DFT results

r2SCAN predicts that NpBi₂YO₈ (Cmmm, #65) has a hole mass (along c) of 0.88 m_e, a hole mass (along a) of 1.7 m_e and a hole mass (along b) of 2.7 m_e.

r2SCAN+rVV10 predicts that C₄H₅N₂SCl (Cmcm, #63) has a hole mass (along b) of 1.6 m_e, a hole mass (along c) of 4.3 m_e and a hole mass (along a) of 7.3 m_e.

r2SCAN+U gives TiFeMgO₄ (P4₁22, #91) a hole mass (in the ab plane) of 34 m_e and a hole mass (along c) of 14 m_e.

r2SCAN predicts that PtCuBiSe₃ (P2₁2₁2₁, #19) has a hole mass (along b) of 0.41 m_e, a hole mass (along c) of 0.97 m_e and a hole mass (along a) of 2.0 m_e.

r2SCAN+rVV10 gives PbMg₅Li₃Sb₃ (R3m, #160) a hole mass (in the ab plane) of 0.32 m_e and a hole mass (along c) of 38 m_e.

r2SCAN+U+rVV10 gives In₃MnTl₃Br₈ (R3̄m, #166) a hole mass (in the ab plane) of 0.72 m_e and a hole mass (along c) of 0.54 m_e.

r2SCAN+rVV10 gives C5H7I3N2 (P-1) a hole mass (at 3° from c) of 1.2 m_e and a hole mass (at 11° from a) of 6.1 m_e.

r2SCAN+U predicts that Fe₂YGdO₆ (Pmc2₁, #26) has a hole mass (along c) of 2.4 m_e, a hole mass (along b) of 2.6 m_e and a hole mass (along a) of 2.7 m_e.

r2SCAN+rVV10 gives MgNaRbCl₄ (P2₁/m, #11) a hole mass (along b) of 0.73 m_e and a hole mass (at 8° from the normal to the bc plane) of 36 m_e.

r2SCAN+U+rVV10 predicts that Tl2VI4Cl2 (C2/m) has a hole mass (along b) of 0.89 m_e, a hole mass (at 25° from [101]) of 1.3 m_e and a hole mass (at 12° from [10−1]) of 2.6 m_e.

r2SCAN+rVV10 predicts that C₂H₆O₆Zn (P2₁/c, #14) has a hole mass (along c) of 1.1 m_e and a hole mass (along b) of 2.6 m_e.

r2SCAN predicts that Zn₃Ba₂F₁₀ (C2/m, #12) has a hole mass (at 31° from the normal to the ab plane) of 6.6 m_e, a hole mass (at 12° from [10−1]) of 14 m_e and a hole mass (along b) of 16 m_e.